First-principles data

compound, system, functional, remark, result
"Si(001)-(2×1):H surface with SB steps of the rebonded type, bare only at the reaction site", "reaction SbH3(g) → SbH2* + H* (dissociative adsorption) at two neighbouring rebonded atoms at a step's foot (bare Si and bare Si), lateral cell area of 4.73 nm²", r²SCAN+rVV10, -, "ΔE_ZPE of the product state, referenced to the separated reactants 0.08 eV"
amorphous InGaZnO_x (In/Ga/Zn molar ratio 1/2/1), "In atom (bonded to 6 O at 2.11 to 2.37 Å), non-defective cell, melt-quench realization 4", r2SCAN, "such values missed their lab check, which had only other elements; a learned potential made the glass", QCC C_Q for In-115 118 MHz; quadrupole asymmetry parameter η 0.54
beta-silicon nitride, "Si-site Zn (Zn_Si), N↑ − N↓ equivalent to 1 μB at q = -1 and 0 μB at q = -2", DD-r²SCAN, "from an extrapolated curve; such barriers missed their lab check, and real ones can be far lower", classical hole capture barrier at charge -2 from the configuration coordinate diagram 0.56 eV
"Si0.75Ge0.25 (001) 2x1, clean, fully strained to Si, in-plane strain −1.0%", "reaction GeH4(g) → GeH3* + H* (dissociative adsorption; GeH3 goes to the Ge atom and H to the Si atom) at the two atoms of one dimer (bare Si and bare Ge), lateral cell area of 2.36 nm²", r²SCAN+rVV10, not checked against measurements; one random arrangement of the alloy, "pre-reaction adsorption energy, negative when bound -0.49 eV; reaction energy ΔE, separated reactants → product, at the most favorable site found -2.04 eV"
hydrogen interstitial defect in amorphous In-Ga-Zn oxide of metal composition In:Ga:Zn = 5:1:3, "168-atom cell, configuration 3, Fermi energy at the conduction band edge, ½H2 reference", HSE06, a learned potential made the glass; not checked against measurements, "formation energy E^f[X^q] of the lowest-energy site, q = +1 -1.41 eV; formation energy at the most stable site in charge state -1 (hydride only at charge -1) 1.22 eV"
the reaction CH3CH2C(C)(O)CHCC* → CH3CH2C(C)O* + CHCC* on Ru(10-15), -, rev-vdW-DF2, this method missed its lab check, Ea from the adsorbed reactant 0.90 eV
Si in place of Hf paired with a vacancy of O at the 180° domain wall on (010) in polar orthorhombic (Pca21) Hf0.5Zr0.5O2, "with the tetragonal pattern reversed and the polar layers in register, which is locally Pbca, cations ordered in planes that alternate along c, charge 0, defect at (0, 0, 0) and (0.25, -0.25, -0.25) of the non-polar parent's cell, 3-fold O site, one defect per 53 Å² of wall, wall moving with oxygen crossing the cation plane", r²SCAN+rVV10, not checked against measurements, intrinsic domain-wall motion barrier (no defect) for the same wall area 0.743 eV
Ti_1 on Cu(110), -, transition-state theory on r²SCAN+rVV10, "this method missed its lab check on barriers; the adatom is metastable, as it's lower once it enters or rearranges the surface", hopping rate per path in the easiest direction at 25 °C 4.9e+08 s⁻¹; hopping rate per path in the easiest direction at 100 °C 2.8e+09 s⁻¹; hopping rate per path in the easiest direction at 250 °C 2e+10 s⁻¹; hopping rate per path in the easiest direction at 400 °C 5.9e+10 s⁻¹
"initially bare Rh(111), after adsorbing 1.3 H per nm²", 0.75 nm² cell, RPBE//r²SCAN+rVV10, its electronic state is in doubt; r2SCAN+rVV10 missed its lab check on level shifts; r2SCAN+rVV10's magnetism here may be an artefact, work function 5.01 eV; work function change relative to the unmodified surface 0.02 eV
the aqueous oxidation of the Ge-H bond of Ge(GeH3)2(SiH3)-H (a cluster model of SiGe) by HO2⁻, "3 further explicit waters, etchant at 1 mol/L, one-step oxidation", ωB97M-V/SMD//B3LYP-D4, "this method missed its lab check; probably too high, as this functional overestimates saddles with a long O-O bond", "electronic energy of the transition state relative to the separated reactants (Ge-O forms, H-O forms, Ge-H breaks and O-O breaks) 83.1 kJ/mol"
amorphous SiO2 with 4.1 OH/nm², "reaction O-H* + HfCp(NMe2)3 → O-Hf(C5H5)(NMe2)2* + HNMe2 (HfCp(NMe2)3 = (cyclopentadienyl)tris(dimethylamido)hafnium), slab cell with a surface area of 1.45 nm²", r²SCAN+rVV10, one patch of a glass that a learned potential made; the slab has a lower form, H–N separation at the saddle point for the bond that forms 1.02 Å; Hf–O separation at the saddle point for the bond that forms 2.92 Å; dTS(O–H) of the bond cleaved in the reaction 1.85 Å; dTS(Hf–N) of the bond cleaved in the reaction 2.31 Å; lower bound on ν_imag of the transition state 40 cm-1; zero-point energy of the transition state less that of the separated reactants 0.20 eV
bare tungsten(110), "reaction [C4H10O3P]H* + Hf(MeCp)2Me(OMe) → [C4H10O3P]Hf(MeCp)2(OMe)* + CH4 (Hf(MeCp)2Me(OMe) = methoxo(methyl)bis(methylcyclopentadienyl)hafnium) at a full inhibitor layer of butylphosphonic acid (bound by BuPO3H2 → PC4H10O3* + ½ H2; 5.4 per nm²), at a gas pressure of 10 Pa, in a 1.48 nm² simulation cell", transition-state theory on optB88-vdW//r²SCAN+rVV10, "not checked against measurements; from a constrained structure, not a true saddle; with estimated vibrations", activation energy for reaction out of the adsorbed state from the Arrhenius equation at 250 °C 4.99 eV; log10 of the rate constant from the adsorbed state in s⁻¹ at 250 °C -38.3; log10 of the reactive uptake coefficient at 250 °C -50.3
InGaZnO4 in a low-density amorphous state at 5.24 g/cm³, "O atom (bonded to 2 In and 1 Zn; 3.54 Å from the defect) at interstitial H (charge -1; as a hydroxyl; nearest metals Ga at 2.4 Å, Zn at 2.8 Å, In at 2.9 Å, Ga at 3.0 Å and Ga at 3.2 Å)", HSE06 on r²SCAN geometries, "such values missed their lab check; a learned potential made the glass; it may ionize in a larger cell; metals trap two of the electrons, and in HSE06 such forms are almost never as stable as charge +1; includes a lasting rearrangement of the glass", ¹⁷O quadrupolar coupling constant C_Q 4.59 MHz
"monolayer MoS2, after replacing 2.9 S per nm² by F", 1.40 nm² cell, HSE06//r²SCAN+rVV10, -, vacuum-referenced valence-band maximum (VBM) of the slab -5.39 eV; conduction band minimum of the slab relative to vacuum -4.48 eV
"1T-TiS2 monolayer, free-standing, with adjacent upper-face and lower-face S vacancies at minimum separation and one Cr atom", -, rev-vdW-DF2 on r²SCAN+rVV10 geometries, the same calculation in r2SCAN+rVV10 missed its lab check; includes a lasting relaxation of the sheet; the empty opening is metastable; a lower state that displaces an atom of the sheet isn't counted; a site away from the opening is lower, E_sheet + E_free atom − E_sheet+atom at the most stable site 3.19 eV; energy change from an adatom on the pristine sheet to the most stable site 0.28 eV
polar orthorhombic (Pca21) ZrO2 with Sc on 6.25% of the cation sites and Mo on 3.12% of the cation sites, "stress-free, one quasi-random Zr29Sc2MoO64 cell", r2SCAN, not checked against measurements, tr(ε∞)/3 5.12
rock-salt Al0.67Sc0.33N with 18.8% of the cations replaced by Be and 6.25% of the N atoms removed for charge neutrality, "zero pressure, one Al23Sc16Be9N45 SQS", r2SCAN, the same calculation in HSE06 missed its lab check, calculated energy band gap (counting any defect levels) 1.8 eV
initial complex of HfF4 with AlH(CH3)2 on the gas-phase ligand-exchange pathway to HfHF3 + Al(CH3)2F, S = 0, ωB97X-D3(BJ), -, r(Hf–F) of the scissile bond 2.12 Å; Mayer bond order for the hafnium–fluorine bond that undergoes cleavage in the reaction 0.44; r(Al–H) of the scissile bond 1.58 Å; Mayer bond order for the aluminum–hydrogen bond that undergoes cleavage in the reaction 0.96; Hf–H distance (bond formed in the reaction) 4.04 Å; Mayer bond order for the hafnium–hydrogen bond established in the course of the reaction 0.00
zincite (zinc(II) oxide), "Zn-site Sb (Sb_Zn), minimum-energy configuration at every charge state", HSE06, it may have changed its form; not checked against measurements, "Fermi level above EV at which the stable charge state changes between +3 and +1, with -2% biaxial strain in the (001) plane 1.346 eV; Fermi level above EV at which the stable charge state changes between +3 and +1, with +2% biaxial strain in the (001) plane 1.694 eV"
gaseous ruthenium tetroxide (RuO4), "O atom (bonded to Ru; one of 4 alike), isolated, in vacuum", r²SCAN on r²SCAN+rVV10 geometries, -, ground-state q_Bader(O) -0.55 e; Bader charge of O with the core hole (hole charge included) -0.34 e
bare Pnma-NiSi(010) (shortest cell edge along b), "C atom (bonded to O and Co, and to Ni of the surface) of intact adsorbed CoCp(CO)2, adsorbate coverage of 0.89 per nm²", PBEsol ΔSCF on r²SCAN+rVV10 geometries, "its lab check passed, but had no case like this; the thin slab distorts; the surface is metastable, as it has a lower form; partly dissociated, with a bond stretched by over 18%; a bond of the surface opens", "C 1s BE (vs. EF, one-point calibration to experiment) 285.94 eV"
"Li+Ti co-substituted AlN in the zinc blende structure (cation site fractions: Li 4.17%, Ti 8.33%)", "zero pressure, one Al42Ti4Li2N48 SQS", r²SCAN+rVV10, not checked against measurements, a 4.393 Å
wz-AlN with a cation-site B concentration of 4.17%, "(0001) film, +1% biaxial strain, one Al46B2N48 SQS", r²SCAN+rVV10, this method missed its lab check, "high-frequency dielectric constant perpendicular to the c axis 4.26; ε∞,∥ 4.42"
an isolated pair of neutral Ti and Rb atoms, lowest electronic state found, scalar-relativistic r²SCAN, -, splitting between the two lowest-energy electron configurations found (R = 0.25 Å) 0.17 eV; splitting between the two lowest-energy electron configurations found (R = 0.3 Å) 0.48 eV; splitting between the two lowest-energy electron configurations found (R = 0.35 Å) 0.17 eV; splitting between the two lowest-energy electron configurations found (R = 0.4 Å) 0.25 eV; splitting between the two lowest-energy electron configurations found (R = 0.45 Å) 0.41 eV; splitting between the two lowest-energy electron configurations found (R = 0.5 Å) 0.58 eV